First-principles data

When Rb2NaCoH6 in #164 (+3.6% shear deformation between [0001] and [1-100]) is calculated with mBJ, the E_onset (α = 10 μm⁻¹) is 5.802 eV, the reflectivity R(λ = 589 nm) is 4.674 %, the index of refraction at 589 nm is 1.552, the absorption index k at 589 nm is 0.000, the index of refraction at 193 nm is 1.668 and the absorption index k at 193 nm is 1.691.
When PbSrBiSbO6 in #216 is calculated with r²SCAN, the average volume per atom is 15.3 A^3/atom.